Sr$_6$Si$_2$SO in #12 by DFT (r2SCAN) (remark: doubtful: the cell and its end members may not have kept one structure) → ΔH$_{mix}$ relative to Sr$_3$SiO (Imma) and Sr$_3$SiS (Imma) 29.23 meV atom⁻¹